DFT results

| Formula | Space group | Theory | Width of hyperbolic range [eV] | Mean interband ε2 from 800 to 2500 nm |
|---|---|---|---|---|
| GaInPt$_5$ | P4/mmm | r²SCAN | 0.00 | 35 |
| AuIrNi$_2$ | P4/mmm | r²SCAN | 0.00 | 72 |
| Ga$_3$IrHf$_3$ | Cmcm | r²SCAN | 0.00 | 37 |
| In$_4$CuNi | I4/mcm | r²SCAN | 0.00 | 40 |
| GaPtHf | P$\bar{6}$2m | r²SCAN | 0.62 | 14 |
| Ga$_5$InZn | P4/mmm | r²SCAN | 0.00 | 83 |
| PtBaBr$_5$ | C2/c | r²SCAN+rVV10 | 1.77 | 0.37 |
| Ga$_2$Pd$_3$Y$_3$ | Cmcm | r²SCAN | 0.00 | 45 |
| Ir$_2$Rh$_5$Mn | I4/mmm | r²SCAN | 0.00 | 108 |
| IrNbTa$_6$ | Cmmm | r²SCAN | 0.00 | 44 |
| Pd$_5$La$_2$Ge$_2$ | P4/mmm | r²SCAN | 0.00 | 27 |
| Zn$_5$AgPd$_2$Mg$_2$ | P4/mbm | r²SCAN | 0.00 | 61 |
| MgSc$_3$O | Cm | r²SCAN | 0.00 | 32 |
| ScHf2Rh | Immm | r²SCAN | 0.00 | 37 |
| Zn$_4$Au$_2$Ba$_3$ | C2/m | r²SCAN | 0.00 | 32 |
| CuRuSrGe$_2$ | I$\bar{4}$m2 | r²SCAN | 0.00 | 22 |